Calculated properties

DFT-PBEsol run on CuLiO6Ta2 (space group R32), superlattice, 1/1 stacking finished: cell volume per atom = 10.7 A^3/atom
WC run on wurtzite GaSb (space group P63mc) finished: cell volume per atom = 28.6 A^3/atom
PET-MAD-S 1.6 (machine-learned potential) run on CHf2N (space group P4/mmm), superlattice, 1/1 stacking finished: cell volume per atom = 12.1 A^3/atom
PET-OMat-S (machine-learned potential) run on AlGaIn2N6Sc2 (space group Cm), superlattice, 1/1 stacking finished: cell volume per atom = 13.8 A^3/atom
DFT-PBEsol run on LiS3Sb (space group R3c) finished: cell volume per atom = 19.8 A^3/atom
PET-OMat-S (machine-learned potential) run on HfVO4 (space group Cmmm), 1 + 1 superlattice finished: cell volume per atom = 11.5 A^3/atom
DFT-PBEsol run on MgN4Si2Zn (space group P3m1), superlattice, 2/2 stacking finished: cell volume per atom = 10.7 A^3/atom
PET-OMat-S (machine-learned potential) run on Hf2N6NbVZr2 (space group P3m1), superlattice, 1/1 stacking (remark: not the ground state) finished: cell volume per atom = 11.3 A^3/atom